1. SiC (11-20) (R3m), slab thickness = 4.6 Å: LDA work function Φ 5.27 eV; vs observed: SiC (alpha, P63mc): work function 4.6 eV (300 K)
2. ordered Zr0.5Ti0.5Si (100) (Pmn2_1), slab thickness = 7.5 Å: PBE work function Φ 3.72 eV
3. K2PtH4 (I4/mmm), (100) surface, 11.4 Å film: PBEsol surface energy 0.25 J/m2
4. GaIn2AsSb2 (Imm2): MACE-MPA-0 (machine-learned potential) formation energy from the elements -0.15 eV atom⁻¹
5. WSSe (P-3m1), freestanding sheet, thickness of 4 layers: HSE06 VBM depth below vacuum 4.83 eV
6. ZnCdSb3I (010) (Cc), slab thickness = 15.0 Å: LDA average nearest-neighbor distance 2.695 Å, film thickness (nucleus to nucleus) 14.38 Å, shortest interatomic distance 2.568 Å
7. NiFe4, film, in (100) orientation,, approximately 12 Å thick, {211} in cubic notation, with ruthenium replacing the outermost iron: PBEsol work function Φ 4.81 eV
8. BaSrCa2Ti4O12 (I4/mmm): SevenNet-0+D3(BJ) (machine-learned potential) V/N 12.0 Å3/atom